First-principles data

When B on Ga's site next to interstitial F in wurtzite GaN (P63mc) (charge -1, C3v symmetry) is calculated with HSE06 at r2SCAN's lattice, the bond length r(B–F) in the defect centre is 1.362 Å.